First-principles data

## TaHfSi [Fmmm]
DFT (PBEsol) results
incompressibility: 185 GPa

## Sc₂RuAg₂ [#139]
DFT (PBEsol) results
average DOS within approximately ±0.4 eV of the Fermi level: 0.418 states/eV per atom

## Al3BP2As2 [Pmm2]
GFN1-xTB (tight binding) results
incompressibility: 83 GPa

## Hf₂Ta₂CN₃ [#47]
r2SCAN meta-GGA results
theoretical density: 14.23 g/cm^3
mean NN distance: 2.209 angstrom
unit-cell parameter a: 3.163 angstrom
b-axis lattice constant: 4.489 angstrom
unit cell dimension c: 6.353 angstrom
mean bond length between the Ta site and its 6 nearest neighbours: 2.244 angstrom

## NaCaCdInBr₆ [#146]
MACE-MPA-0 (machine-learned potential) results
isotropic shear modulus μ (Hill approximation): 7.49 GPa
Young's modulus (Voigt–Reuss–Hill average): 20.07 GPa
C11: 31.88 GPa
C12: 17.85 GPa
C13: 15.62 GPa
C33: 27.41 GPa

## Ti₆RuAlC₄ [#187]
DFT (PBEsol) results
calculated band gap: 0.0 eV

## MgCd4Se2Te3 [R3m]
DFT-LDA results
calculated smallest direct gap: 0.249 eV

## TaWNb₂C₄ [#25]
DFT (PBEsol) results
incompressibility: 319 GPa